kotulskite (PdTe) [P63/mmc]
functional: SCAN
density of states N(E) averaged over approximately E_F ± 0.2 eV: 0.494 states/eV per atom
average Fermi velocity: 6.110 10⁵ m/s

CCo6Hf2 [Fm-3m], FM
functional: HSE06 hybrid DFT
computed band gap E_g: 0.00 eV

α-PbO2-type magnesium hydride, uniaxial strain ∥ [010]: -0.8%
functional: HSE06 hybrid DFT
computed E_g (direct): 4.802 eV
directionally averaged hole effective mass (harmonic mean): 1.043 m0
E_strain: 0.182 meV per atom
uniaxial tensile stress (negative in compression): -0.622 GPa

Co4NiPd5 [P2/m]
functional: PBEsol+DMFT
largest lasting magnetic moment of any d shell in the paramagnetic regime: 1.809 μ_B
largest unscreened (instantaneous) d-shell local moment: 1.953 μ_B

CsInBiH [P3m1]
functional: HSE06 hybrid DFT
remark: doubtful
computed E_g (direct): 0.492 eV

TaMo2 [Fd-3m]
functional: PET-OMat-S (machine-learned potential)
V/N: 17.2 Å³ per atom

Mg2MoN3 [C2/c]
functional: SevenNet-l3i5 (machine-learned potential)
incompressibility: 120 GPa

Fe2RuB3 [R32]
functional: PET-OMat-S (machine-learned potential)
V/N: 8.8 Å³ per atom

YCuO3 [Pbcm]
functional: HSE06 hybrid DFT
remark: doubtful: the result may have an error that comes from the set-up or the analysis
median photon energy of the optical transitions: 5.275 eV

Br2GaI [C2/m]
functional: HSE06+D3
incompressibility: 14 GPa

F6Mn2Sr [P-31m]
functional: DFT (PBEsol)
magnetization M: 1.11 μB per atom

carbon disulfide [P4_2/mnm], biaxially strained by +0.75% in the (001) plane
functional: r2SCAN+D3(BJ)
E_strain: 0.040 meV per atom
average in-plane stress (σ_xx + σ_yy)/2 (tensile > 0): 0.038 GPa

Mg3S3TeZn [Pm]
functional: mBJ
strong-absorption onset (α = 10 μm⁻¹): 4.308 eV
reflectance at 589 nm: 13.23 %
refractive index at a wavelength of 589 nm: 2.143
589 nm extinction coefficient: 0.000
refractive index at a wavelength of 193 nm: 2.570
193 nm extinction coefficient: 1.215

Mg4SnTe5 [Imm2]
functional: DFT (PBEsol)
V/N: 35.3 Å³ per atom

Ag3Co3CuIr [P-4m2]
functional: OFR2
density of states N(E) averaged over approximately E_F ± 0.2 eV: 0.955 states/eV per atom
DOS spin polarization near E_F: -66.54 %
maximum atom-resolved spin moment: 1.929 μ_B

S3Se5Sn4 [Pm]
functional: PET-MAD-S 1.6+D3(BJ) (machine-learned potential)
remark: without LO-TO splitting
highest Γ-point phonon frequency: 324 cm⁻¹

BiBrCa4Te2 [Cmme]
functional: PET-OMat-S+D3(BJ) (machine-learned potential)
formation energy: -1.54 eV atom⁻¹

ReS2Te2W [Cm]
functional: DFT-LDA
density of states N(E) averaged over approximately E_F ± 0.4 eV: 0.203 states/eV per atom

SrAu2Ga2 [P4/nmm], at 3 GPa
functional: DFT (PBEsol)
density of states N(E) averaged over approximately E_F ± 0.2 eV: 0.428 states/eV per atom

BiTh [R-3m]
functional: DFT-LDA
density of states N(E) averaged over approximately E_F ± 0.2 eV: 1.069 states/eV per atom
average Fermi velocity: 5.407 10⁵ m/s

NiRu2 [Cmcm]
functional: HSE06 hybrid DFT
remark: without LO-TO splitting
highest Γ-point phonon frequency: 246 cm⁻¹

CoGeMo2Ni3Si5 [P4mm]
functional: DFT (PBEsol)
density of states N(E) averaged over approximately E_F ± 0.4 eV: 0.556 states/eV per atom
DOS spin polarization near E_F: -6.97 %
maximum atom-resolved spin moment: 0.268 μ_B

BMn2Ta [Cmcm]
functional: r2SCAN meta-GGA
density of states N(E) averaged over approximately E_F ± 0.4 eV: 0.699 states/eV per atom
G_VRH: 191.3 GPa
isotropic Young's modulus in the Voigt–Reuss–Hill (VRH) scheme: 472.8 GPa
Voigt-Reuss-Hill Poisson ratio ν_VRH: 0.235
polycrystalline longitudinal sound velocity: 6.925 km/s
v_t (polycrystal): 4.074 km/s

AgS8Sc5 [F-43m]
functional: HSE06 hybrid DFT
computed band gap E_g: 2.45 eV

zinc-blende beryllium telluride, biaxially strained by +0.8% in the (111) plane
functional: DFT (PBEsol)
electron band mass: 0.35 m0

C12H4I4Te2S4 [P-1]
functional: rVV10
formation energy: 0.19 eV atom⁻¹

Sc3GaAl2N6 [Cm], +1.6% uniaxial strain along [001]
functional: HSE06 hybrid DFT
computed E_g (direct): 3.882 eV

C6HI2N3O6 [C2]
functional: HISS+SOC
computed E_g (direct): 2.942 eV

MgPbSeTe [P2/m]
functional: DFT (PBEsol)
V/N: 27.1 Å³ per atom

C2TaTi3Tl2 [P3m1]
functional: r2SCAN meta-GGA
V/N: 15.4 Å³ per atom

BiI4Te2 [P-1]
functional: PET-OMat-S+D3(BJ) (machine-learned potential)
incompressibility: 9 GPa

BeMg2Te5Zn2 [I-4m2], uniaxial strain ∥ [110]: -0.8%
functional: r2SCAN meta-GGA
E_strain: 0.224 meV per atom
uniaxial tensile stress (negative in compression): -0.264 GPa